Simulation summary

Crystal	Symmetry	Theory	Shear modulus of elasticity [GPa]	Young's modulus (Y) [GPa]
AlAsO$_3$ (aluminum arsenite)	Pnma	r²SCAN	109	269